Calculated properties

ilmenite-type ZnGeO3 (R-3) by hybrid DFT (HSE06) → calculated Eg 4.42 eV
Rb2KCu3P2 (R-3m) by hybrid DFT (HSE06) → calculated Eg 2.12 eV
KNaCu6S4 (P-3m1) by DFT (r2SCAN) → high-frequency dielectric constant ε∞ (r2SCAN) 6.02
rock-salt PbPo by r2SCAN with spin-orbit coupling → signed inversion gap at the r2SCAN level (positive if normal, negative if inverted) -0.46 eV
Sc3FeCo8Al4 (I4/mmm) by DFT (PBEsol) → shear modulus 89 GPa, elastic modulus 228 GPa
Zr₃C₂Cl₂ (P6₃/mmc) by DFT (r2SCAN) → spectral bandwidth of optical hyperbolicity 0.00 eV, CIELAB chroma 20, color coordinate L* 63, a* 12, b* color value (+ yellow, − blue) 15, flat-surface solar absorptance 60 %
AuBe2 (I4/mmm), (110) surface by DFT (PBEsol) → surface energy per unit area 1.22 J m-2
LaAuO2 (R-3m) by r2SCANh (remark: without LO-TO splitting) → highest optical phonon frequency at Γ 646 cm^-1
BAs₃O₆ (P2₁) by DFT (r2SCAN) → shear modulus 9 GPa, elastic modulus 21 GPa
Pb₂HfO₄ (P4₂/mbc) by r2SCANh → ΔHf -2.33 eV atom⁻¹
NbGe₂ (I4/mmm) by DFT (r2SCAN) → ΔHf -0.24 eV atom⁻¹ [measured: NbGe2 (P6222): formation enthalpy = -20.8 kcal/mol (298 K)]
ThSn2N (P4/nmm), (102) surface by r2SCAN+rVV10 → surface energy per unit area 0.89 J m-2
Sc₂Zr₃Te₆(112̄1) surface (P3̄1m) by r2SCAN+rVV10 → surface energy per unit area 0.87 J m-2
Pb₂Sn₂Sb₂Te (R3̄m) by DFT (r2SCAN) → magnetic moment per atom 0.00 μB/atom
Sn₂S (Imma) by DFT (r2SCAN) → ΔHf -0.15 eV atom⁻¹
RbAsCl₆ (F4̄3m) by r2SCAN+rVV10 → magnetic moment per atom 0.00 μB/atom